{"compound": "Al3S4", "space_group": "Fd-3m", "method": "PET-MAD-S 1.6 (machine-learned potential)", "atomic volume [A^3/atom]": 18.2}
{"compound": "Pt3NiGe2Si2", "space_group": "Pm", "method": "SevenNet-l3i5 (machine-learned potential)", "remark": "without LO-TO splitting", "highest optical phonon frequency at Γ [cm⁻¹]": 318}